Calculated properties

Calculations on AgAlSeS in Cc with r2SCAN (remark: signs depend on the cell's orientation) yield an ionic part of the EO coefficient r51 of 1.07 pm/V, an ionic part of the EO coefficient r42 of -1.09 pm/V, an ionic part of the EO coefficient r13 of 1.05 pm/V, an ionic part of the EO coefficient r23 of -0.95 pm/V, an ionic part of the EO coefficient r53 of 0.05 pm/V and an ionic part of the EO coefficient r31 of -0.07 pm/V.
With r2SCAN, we obtain for KMgBO3 in P213 (remark: signs depend on the cell's orientation) an ionic part of the EO coefficient r41 of 0.00 pm/V.